DFT results

r2SCAN predicts that NaErSe2 (R-3m) (at 600 K) has a lattice thermal conductivity of 1.6 W/(m K), an isotopically pure lattice thermal conductivity of 1.6 W/(m K), a lattice thermal conductivity in 100 nm grains of 1.4 W/(m K), a lattice thermal diffusivity of 0.97 mm²/s, an isochoric heat capacity of 1.64 MJ/(m³ K) and a heat capacity weighted anharmonic linewidth percent of frequency of 5.0.
r2SCAN+rVV10 gives SiAsSe (Pnna) (temperature: 300 K) a lattice thermal conductivity (a) of 8.2 W/(m K), a lattice thermal conductivity (b) of 8.7 W/(m K) and a lattice thermal conductivity (c) of 1.1 W/(m K).
r2SCAN predicts that spinel magnesium scandium sulfide (temperature: 300 K) has a lattice thermal conductivity of 10 W/(m K), an isotopically pure lattice thermal conductivity of 10 W/(m K), a lattice thermal conductivity in 100 nm grains of 5.2 W/(m K), a lattice thermal diffusivity of 6.1 mm²/s, an isochoric heat capacity of 1.71 MJ/(m³ K) and a heat capacity weighted anharmonic linewidth percent of frequency of 1.1.
r2SCAN gives Cr<sub>3</sub>AlZn<sub>2</sub>S<sub>8</sub> (R-3m) (temperature: 300 K) a lattice thermal conductivity (a) of 19 W/(m K), a lattice thermal conductivity (b) of 19 W/(m K) and a lattice thermal conductivity (c) of 17 W/(m K).
r2SCAN+rVV10 gives MgCsSb (P4/nmm) (temperature: 300 K) a lattice thermal conductivity (a) of 3.0 W/(m K), a lattice thermal conductivity (b) of 3.0 W/(m K) and a lattice thermal conductivity (c) of 1.0 W/(m K).
r2SCAN+U gives CoCuYBaO<sub>5</sub> (P4mm) (temperature: 600 K) a lattice thermal conductivity of 2.6 W/(m K), an isotopically pure lattice thermal conductivity of 2.6 W/(m K), a lattice thermal conductivity in 100 nm grains of 2.2 W/(m K), a lattice thermal diffusivity of 0.83 mm²/s, an isochoric heat capacity of 3.11 MJ/(m³ K) and a heat capacity weighted anharmonic linewidth percent of frequency of 6.4.
r2SCAN predicts that LaPtSbO6 (P312) (at 600 K) has a lattice thermal conductivity (a) of 4.9 W/(m K), a lattice thermal conductivity (b) of 4.9 W/(m K) and a lattice thermal conductivity (c) of 3.0 W/(m K).
r2SCAN+rVV10 predicts that Cs4Pa3US12 (Im-3m) (at 600 K) has a lattice thermal conductivity of 1.5 W/(m K), an isotopically pure lattice thermal conductivity of 1.5 W/(m K), a lattice thermal conductivity in 100 nm grains of 1.4 W/(m K), a lattice thermal diffusivity of 1.1 mm²/s, an isochoric heat capacity of 1.41 MJ/(m³ K) and a heat capacity weighted anharmonic linewidth percent of frequency of 7.4.
r2SCAN predicts that CaSiP<sub>2</sub> (P4<sub>1</sub>2<sub>1</sub>2) (temperature: 300 K) has a lattice thermal conductivity of 2.0 W/(m K), an isotopically pure lattice thermal conductivity of 2.0 W/(m K), a lattice thermal conductivity in 100 nm grains of 1.5 W/(m K), a lattice thermal diffusivity of 1.2 mm²/s, an isochoric heat capacity of 1.68 MJ/(m³ K) and a heat capacity weighted anharmonic linewidth percent of frequency of 1.5.
r2SCAN predicts that BaCrSe2F (P21/m) (at 300 K) has a lattice thermal conductivity of 2.6 W/(m K), an isotopically pure lattice thermal conductivity of 2.6 W/(m K), a lattice thermal conductivity in 100 nm grains of 1.9 W/(m K), a lattice thermal diffusivity of 1.5 mm²/s, an isochoric heat capacity of 1.68 MJ/(m³ K) and a heat capacity weighted anharmonic linewidth percent of frequency of 2.0.
r2SCAN gives double perovskite OsScCa<sub>2</sub>O<sub>6</sub> (temperature: 300 K) a lattice thermal conductivity (a) of 6.4 W/(m K), a lattice thermal conductivity (b) of 6.4 W/(m K) and a lattice thermal conductivity (c) of 6.9 W/(m K).
r2SCAN predicts that KNpN2 (C2/m) (at 300 K) has a lattice thermal conductivity (a) of 14 W/(m K), a lattice thermal conductivity (b) of 9.2 W/(m K) and a lattice thermal conductivity (c) of 4.4 W/(m K).
r2SCAN+U predicts that TiMnSr<sub>3</sub>O<sub>7</sub> (I4mm) (temperature: 600 K) has a lattice thermal conductivity (a) of 3.9 W/(m K), a lattice thermal conductivity (b) of 3.9 W/(m K) and a lattice thermal conductivity (c) of 2.1 W/(m K).
r2SCAN+rVV10 predicts that technetium tetrachloride (Pbca) (temperature: 300 K) has a lattice thermal conductivity of 0.97 W/(m K), an isotopically pure lattice thermal conductivity of 1.0 W/(m K), a lattice thermal conductivity in 100 nm grains of 0.82 W/(m K), a lattice thermal diffusivity of 0.62 mm²/s, an isochoric heat capacity of 1.56 MJ/(m³ K) and a heat capacity weighted anharmonic linewidth percent of frequency of 1.8.
r2SCAN predicts that CaFe2O4-type Dy<sub>2</sub>BaO<sub>4</sub> (temperature: 300 K) has a lattice thermal conductivity (a) of 4.3 W/(m K), a lattice thermal conductivity (b) of 9.2 W/(m K) and a lattice thermal conductivity (c) of 3.9 W/(m K).
r2SCAN gives RbNdO2 (R-3m) (at 300 K) a lattice thermal conductivity of 5.6 W/(m K), an isotopically pure lattice thermal conductivity of 5.7 W/(m K), a lattice thermal conductivity in 100 nm grains of 4.4 W/(m K), a lattice thermal diffusivity of 2.9 mm²/s, an isochoric heat capacity of 1.96 MJ/(m³ K) and a heat capacity weighted anharmonic linewidth percent of frequency of 2.5.
r2SCAN gives Ca<sub>4</sub>GeP<sub>4</sub> (P4<sub>2</sub>/nmc) (temperature: 300 K) a lattice thermal conductivity of 3.8 W/(m K), an isotopically pure lattice thermal conductivity of 3.9 W/(m K), a lattice thermal conductivity in 100 nm grains of 2.4 W/(m K), a lattice thermal diffusivity of 2.4 mm²/s, an isochoric heat capacity of 1.61 MJ/(m³ K) and a heat capacity weighted anharmonic linewidth percent of frequency of 2.0.
r2SCAN predicts that ZnS (P3m1) (at 300 K) has a lattice thermal conductivity of 32 W/(m K), an isotopically pure lattice thermal conductivity of 35 W/(m K), a lattice thermal conductivity in 100 nm grains of 9.8 W/(m K), a lattice thermal diffusivity of 17 mm²/s, an isochoric heat capacity of 1.91 MJ/(m³ K) and a heat capacity weighted anharmonic linewidth percent of frequency of 1.8. When ZnS (phase not stated) is measured, the thermal conductivity is 0.26 W/(cm K) (300 K).
r2SCAN gives BaCa2Si3O9 (P-1) (at 600 K) a lattice thermal conductivity of 1.5 W/(m K), an isotopically pure lattice thermal conductivity of 1.5 W/(m K), a lattice thermal conductivity in 100 nm grains of 1.4 W/(m K), a lattice thermal diffusivity of 0.55 mm²/s, an isochoric heat capacity of 2.76 MJ/(m³ K) and a heat capacity weighted anharmonic linewidth percent of frequency of 4.3.
r2SCAN predicts that β-YF3-type samarium fluoride (temperature: 300 K) has a lattice thermal conductivity of 4.5 W/(m K), an isotopically pure lattice thermal conductivity of 4.6 W/(m K), a lattice thermal conductivity in 100 nm grains of 3.4 W/(m K), a lattice thermal diffusivity of 1.6 mm²/s, an isochoric heat capacity of 2.81 MJ/(m³ K) and a heat capacity weighted anharmonic linewidth percent of frequency of 2.6.
r2SCAN predicts that RuSrN<sub>3</sub> (P2/m) (temperature: 300 K) (remark: metallic, and in good metals electrons carry most of the heat; the lattice part leaves out scattering by electrons, so may be too high) has a lattice thermal conductivity of 3.3 W/(m K), an isotopically pure lattice thermal conductivity of 3.3 W/(m K), a lattice thermal conductivity in 100 nm grains of 2.6 W/(m K), a lattice thermal diffusivity of 1.5 mm²/s, an isochoric heat capacity of 2.16 MJ/(m³ K) and a heat capacity weighted anharmonic linewidth percent of frequency of 2.6.
r2SCAN+rVV10 gives wurtzite aluminum antimonide (P6<sub>3</sub>mc) (temperature: 300 K) a lattice thermal conductivity (a) of 46 W/(m K), a lattice thermal conductivity (b) of 46 W/(m K) and a lattice thermal conductivity (c) of 44 W/(m K). Experimentally, AlSb (F-43m) has a thermal conductivity of 0.57 W/(cm K) (300 K, lattice part). Experimentally, AlSb (cubic, F-43m) has a thermal conductivity of 0.57 W/(cm K) (300 K).
r2SCAN gives BaSrGa4O8 (Imm2) (at 300 K) a lattice thermal conductivity of 2.3 W/(m K), an isotopically pure lattice thermal conductivity of 2.3 W/(m K), a lattice thermal conductivity in 100 nm grains of 1.8 W/(m K), a lattice thermal diffusivity of 1.0 mm²/s, an isochoric heat capacity of 2.19 MJ/(m³ K) and a heat capacity weighted anharmonic linewidth percent of frequency of 2.9.
r2SCAN predicts that Sr3Al2MoO9 (P-3m1) (at 300 K) has a lattice thermal conductivity (a) of 8.3 W/(m K), a lattice thermal conductivity (b) of 8.3 W/(m K) and a lattice thermal conductivity (c) of 8.2 W/(m K).
r2SCAN+U predicts that FeLa<sub>2</sub>SbO<sub>7</sub> (Imma) (temperature: 300 K) has a lattice thermal conductivity (a) of 2.4 W/(m K), a lattice thermal conductivity (b) of 3.2 W/(m K) and a lattice thermal conductivity (c) of 2.8 W/(m K).
r2SCAN predicts that Gd<sub>2</sub>SiO<sub>4</sub>Te (Pbcm) (temperature: 600 K) has a lattice thermal conductivity (a) of 1.3 W/(m K), a lattice thermal conductivity (b) of 1.7 W/(m K) and a lattice thermal conductivity (c) of 1.1 W/(m K).
r2SCAN gives La2ThS5 (Pnma) (at 300 K) a lattice thermal conductivity of 2.4 W/(m K), an isotopically pure lattice thermal conductivity of 2.4 W/(m K), a lattice thermal conductivity in 100 nm grains of 1.6 W/(m K), a lattice thermal diffusivity of 1.5 mm²/s, an isochoric heat capacity of 1.58 MJ/(m³ K) and a heat capacity weighted anharmonic linewidth percent of frequency of 2.1.
r2SCAN+U gives bartelkeite (PbFeGe<sub>3</sub>O<sub>7</sub>(OH)<sub>2</sub>·H<sub>2</sub>O) (temperature: 300 K) a lattice thermal conductivity (a) of 2.4 W/(m K), a lattice thermal conductivity (b) of 2.5 W/(m K) and a lattice thermal conductivity (c) of 1.9 W/(m K).
r2SCAN+rVV10 gives 2H-tungsten disulfide (temperature: 600 K) a lattice thermal conductivity of 60 W/(m K), an isotopically pure lattice thermal conductivity of 68 W/(m K), a lattice thermal conductivity in 100 nm grains of 24 W/(m K), a lattice thermal diffusivity of 28 mm²/s, an isochoric heat capacity of 2.16 MJ/(m³ K) and a heat capacity weighted anharmonic linewidth percent of frequency of 0.36.
r2SCAN+U gives CoK<sub>2</sub>O<sub>2</sub> (P2<sub>1</sub>/c) (temperature: 300 K) a lattice thermal conductivity (a) of 1.4 W/(m K), a lattice thermal conductivity (b) of 1.4 W/(m K) and a lattice thermal conductivity (c) of 1.4 W/(m K).
r2SCAN+U predicts that magnesium manganite (I4<sub>1</sub>/a) (temperature: 300 K) has a lattice thermal conductivity of 16 W/(m K), an isotopically pure lattice thermal conductivity of 16 W/(m K), a lattice thermal conductivity in 100 nm grains of 8.8 W/(m K), a lattice thermal diffusivity of 5.5 mm²/s, an isochoric heat capacity of 2.88 MJ/(m³ K) and a heat capacity weighted anharmonic linewidth percent of frequency of 1.2.
r2SCAN predicts that orthorhombic BaSi2 (Pnma) (at 300 K) has a lattice thermal conductivity (a) of 1.3 W/(m K), a lattice thermal conductivity (b) of 1.6 W/(m K) and a lattice thermal conductivity (c) of 1.4 W/(m K). In experiments on it, the thermal conductivity is 1.55 W/(m K) (293 K, approximate).